Calculated properties

Ge<sub>3</sub>Se<sub>2</sub>I<sub>2</sub> in C2/m by r2SCAN+rVV10 → field gradient Vzz (Se) -4.51 ×10²¹ V/m², field gradient's asymmetry (Se) 0.37, field gradient Vzz (I) 14.5 ×10²¹ V/m², field gradient's asymmetry (I) 0.42, quadrupole coupling size (I) 241 MHz, highest NQR line (I) 69.8 MHz
RbIF<sub>2</sub> in R-3m by r2SCAN meta-GGA → field gradient Vzz (Rb) 6.81 ×10²¹ V/m², field gradient's asymmetry (Rb) 0.00, quadrupole coupling size (Rb) 22.0 MHz, highest NQR line (Rb) 11.0 MHz, field gradient Vzz (I) 208 ×10²¹ V/m², field gradient's asymmetry (I) 0.00
La<sub>3</sub>RhSn<sub>3</sub>Ge<sub>2</sub> in P-62m by r2SCAN meta-GGA → field gradient Vzz (La) 3.38 ×10²¹ V/m², field gradient's asymmetry (La) 0.05, quadrupole coupling size (La) 16.8 MHz, highest NQR line (La) 3.61 MHz, field gradient Vzz (Rh) 3.01 ×10²¹ V/m², field gradient's asymmetry (Rh) 0.00
Fe<sub>3</sub>GaAs in P-6m2 by r2SCAN meta-GGA → field gradient Vzz (Ga) 17.6 ×10²¹ V/m², field gradient's asymmetry (Ga) 0.00, quadrupole coupling size (Ga) 72.8 MHz, highest NQR line (Ga) 36.4 MHz, field gradient Vzz (As) -1.50 ×10²¹ V/m², field gradient's asymmetry (As) 0.00
Y<sub>3</sub>ScSb<sub>4</sub> in P2/c by r2SCAN+rVV10 → field gradient Vzz (Sc) -0.02 ×10²¹ V/m²
Nb<sub>2</sub>Pd<sub>5</sub>Pt<sub>5</sub> in C2/m by r2SCAN meta-GGA → field gradient Vzz (Nb) 3.07 ×10²¹ V/m², field gradient's asymmetry (Nb) 0.07, quadrupole coupling size (Nb) 23.7 MHz, highest NQR line (Nb) 3.95 MHz
PdPt<sub>2</sub>B in Pnma by r2SCAN meta-GGA → field gradient Vzz (Pd) 4.97 ×10²¹ V/m², field gradient's asymmetry (Pd) 0.27, quadrupole coupling size (Pd) 79.3 MHz, highest NQR line (Pd) 23.4 MHz, field gradient Vzz (B) 0.69 ×10²¹ V/m², field gradient's asymmetry (B) 0.76
LaSbOTe2 in P4/nmm by r2SCAN+rVV10 → field gradient Vzz (La) 12.4 ×10²¹ V/m², field gradient's asymmetry (La) 0.00, quadrupole coupling size (La) 61.8 MHz, highest NQR line (La) 13.2 MHz, field gradient Vzz (Sb) -5.60 ×10²¹ V/m², field gradient's asymmetry (Sb) 0.00